DFT results

With r2SCAN meta-GGA, we obtain for neutral Mg_Ge in SrMgZn2Ge2 (P-3m1) (24-atom cell) a density of states within about 0.4 eV of the Fermi level of 0.230 states/eV per atom.
With MS-B86bl, we obtain for MgHf4N5 (I4/m) a density of states within about 0.4 eV of the Fermi level of 0.198 states/eV per atom.